First-principles data

compound; space group; functional; result
HgK2SnTe4; I-42m; r2SCAN+rVV10; "ρ_calc 5.58 g/cm^3; decomposition energy (negative if stable) -24 meV atom⁻¹; cohesive energy Ec 2.70 eV/atom"
Y3GaGe; Pnma; r2SCAN; "ρ_calc 5.45 g/cm^3; decomposition energy (negative if stable) 37 meV atom⁻¹; cohesive energy Ec 4.59 eV/atom; DOS(EF) 0.22 per eV per atom"